formula; symmetry; case; method; remark; result
monoclinic W3MoSe4Te4; Pm; neutral Te-site vacancy (V_Te) (site 2 of 4), 24-atom cell; rVV10; -; "net spin magnetic moment per cell 0.100 Bohr magnetons; largest atomic spin magnetic moment 0.011 Bohr magnetons"
trigonal HfNbS4; P-3m1; Nb-site vanadium, 1 in 4; PBE+D3(BJ); doubtful; net spin magnetic moment per cell 2.402 Bohr magnetons
rutile TiO2; P42/mnm; neutral Ti vacancy, 24-atom cell; revPBE; -; "net spin magnetic moment per cell 3.969 Bohr magnetons; largest atomic spin magnetic moment 0.748 Bohr magnetons"
delafossite CuInO2; R-3m; neutral In-site vacancy (V_In), 28-atom cell; revPBE+D3(BJ); -; "net spin magnetic moment per cell 3.002 Bohr magnetons; largest atomic spin magnetic moment 0.256 Bohr magnetons"
orthorhombic YSc2N3; Cmcm; N-site C (C_N) (next to 4 Sc and 2 Y), 8.33% C; DFT (r2SCAN); doubtful; "net spin magnetic moment per cell 0.482 Bohr magnetons; largest atomic spin magnetic moment 0.169 Bohr magnetons"
ScAlO3 perovskite; Pnma; Hf substituting for Sc, 25% Hf; DFT (r2SCAN); doubtful; net spin magnetic moment per cell 0.999 Bohr magnetons
trigonal In5AlN6; P3m1; neutral In-site vacancy (V_In) (site 1 of 5), 36-atom cell; DFT (PBE); -; "net spin magnetic moment per cell 3 Bohr magnetons; largest atomic spin magnetic moment 0.500 Bohr magnetons"
trigonal CdZn5O6; P3m1; Zn-site Cu (Cu_Zn) (site 2 of 5), 1 in 15; DFT (LDA); doubtful; "net spin magnetic moment per cell 0.000 Bohr magnetons; largest atomic spin magnetic moment 0.000 Bohr magnetons"
ordered GaSe0.625S0.375; -; neutral Ga-site vacancy (V_Ga) (site 1 of 8) in a sheet, 32-atom cell; PBEsol+D3(BJ); doubtful; "net spin magnetic moment per cell 0.318 Bohr magnetons; largest atomic spin magnetic moment 0.109 Bohr magnetons"
2H-WSe2; -; neutral Se on the W site (Se_W), under +1% of biaxial strain in the (0001) plane, 24-atom cell; PBE+D3(BJ); doubtful; "net spin magnetic moment per cell 0.118 Bohr magnetons; largest atomic spin magnetic moment 0.058 Bohr magnetons"
monoclinic TaNbO5; Pm; O-site N (N_O) (next to 2 Ta), 1 in 20; DFT (r2SCAN); -; net spin magnetic moment per cell 1 Bohr magnetons
rhombohedral SrSnO3; R-3; Sn-site In (In_Sn), 1 in 6; DFT (PBEsol); -; "net spin magnetic moment per cell 1 Bohr magnetons; largest atomic spin magnetic moment 0.133 Bohr magnetons"
orthorhombic HfZrTi2O8; Cmm2; neutral interstitial H atom (H_i), 24-atom cell; DFT (PBE); doubtful; "net spin magnetic moment per cell 1.001 Bohr magnetons; largest atomic spin magnetic moment 0.309 Bohr magnetons"
trigonal Mg2VBr6; P-31m; Br-site Se (Se_Br), 5.56% Se; DFT (PBEsol); -; "net spin magnetic moment per cell 8 Bohr magnetons; largest atomic spin magnetic moment 2.564 Bohr magnetons"
orthorhombic BN; Cmc21; N-site Si (Si_N), under +1.6% of biaxial strain in the (11-20) plane, 1 in 16; TPSS; -; "net spin magnetic moment per cell 1 Bohr magnetons; largest atomic spin magnetic moment 0.181 Bohr magnetons"
2H-SiC; P63mc; Al substituting for Si, under -0.5% of biaxial strain in the (0001) plane, 25% Al; DFT (PBEsol); doubtful; "net spin magnetic moment per cell 0.098 Bohr magnetons; largest atomic spin magnetic moment 0.042 Bohr magnetons"
rhombohedral Mg2CdZnO4; R3m; Zn-site Al (Al_Zn), 1 in 4; DFT (PBE); doubtful; "net spin magnetic moment per cell 0.111 Bohr magnetons; largest atomic spin magnetic moment 0.018 Bohr magnetons"
InN; -; In-site Hg (Hg_In), 1 in 18; DFT (LDA); doubtful; "net spin magnetic moment per cell 0.383 Bohr magnetons; largest atomic spin magnetic moment 0.047 Bohr magnetons"
trigonal CaZnO2; P3m1; Ca-site Cu (Cu_Ca) (site 1 of 3), 1 in 12; DFT (PBEsol); -; "net spin magnetic moment per cell 1 Bohr magnetons; largest atomic spin magnetic moment 0.553 Bohr magnetons"
Ge5SiN8; I-4; neutral N interstitial, 28-atom cell; AM05; -; "net spin magnetic moment per cell 1 Bohr magnetons; largest atomic spin magnetic moment 0.309 Bohr magnetons"
SnGe3O8; Immm; neutral Ge vacancy (site 2 of 2), 36-atom cell; DFT (PBEsol); -; "net spin magnetic moment per cell 3.926 Bohr magnetons; largest atomic spin magnetic moment 0.348 Bohr magnetons"
monoclinic NaFeO2; C2/m; neutral Fe-site vacancy (V_Fe), 32-atom cell; BLYP; doubtful: the moment doesn't fit the electron count, so bands are partly filled on this k-mesh; "net spin magnetic moment per cell 9.106 Bohr magnetons; largest atomic spin magnetic moment 3.482 Bohr magnetons"
W4Se7Te; Pm; Bi substituting for W (site 3 of 4), 25% Bi; PBE+D3(BJ); doubtful; "net spin magnetic moment per cell 0.346 Bohr magnetons; largest atomic spin magnetic moment 0.162 Bohr magnetons"
trigonal ordered WSe1.25Te0.75; P3m1; Te-site Sb (Sb_Te) (site 2 of 3), 1 in 9; DFT (LDA); doubtful; "net spin magnetic moment per cell 0.001 Bohr magnetons; largest atomic spin magnetic moment 0.000 Bohr magnetons"
GaAlO3; Cm; P substituting for O (next to 1 Al and 2 Ga), 5.56% P; DFT (PBEsol); -; "net spin magnetic moment per cell 1 Bohr magnetons; largest atomic spin magnetic moment 0.320 Bohr magnetons"
CdZnSnO4; Pmc21; N substituting for O (site 1 of 4), 12.5% N; DFT (PBEsol); doubtful: the k-mesh, or the interpolation on it, may be too coarse; net spin magnetic moment per cell 1.029 Bohr magnetons
rhombohedral ordered InP0.5Sb0.5; R3m; neutral In-site vacancy (V_In) (next to 1 P and 3 Sb), 32-atom cell; PBEsol+D3; doubtful; "net spin magnetic moment per cell 0.000 Bohr magnetons; largest atomic spin magnetic moment 0.000 Bohr magnetons"
trigonal LiBaP; P31m; P-site Ge (Ge_P) (next to 3 Ba and 6 Li), 1 in 9; r2SCAN+rVV10; -; "net spin magnetic moment per cell 0.926 Bohr magnetons; largest atomic spin magnetic moment 0.247 Bohr magnetons"
Ga4Te2SeS; P3m1; Si substituting for Ga (site 3 of 8), 12.5% Si; r2SCAN+D3(BJ); doubtful; "net spin magnetic moment per cell 0.155 Bohr magnetons; largest atomic spin magnetic moment 0.023 Bohr magnetons"
trigonal Ga6P3As2Sb; P3m1; As-site C (C_As) (site 1 of 2), 1 in 6; DFT (PBE); doubtful: the moment doesn't fit the electron count, so bands are partly filled on this k-mesh; "net spin magnetic moment per cell 0.529 Bohr magnetons; largest atomic spin magnetic moment 0.033 Bohr magnetons"
rhombohedral HgZnSeTe; R3m; neutral Se on the Hg site (Se_Hg), 28-atom cell; PBE0; -; "net spin magnetic moment per cell 2 Bohr magnetons; largest atomic spin magnetic moment 0.265 Bohr magnetons"
CoNi2TeO6; R3; neutral Ni interstitial, 40-atom cell; DFT (PBE); doubtful; "net spin magnetic moment per cell 14 Bohr magnetons; largest atomic spin magnetic moment 2.459 Bohr magnetons"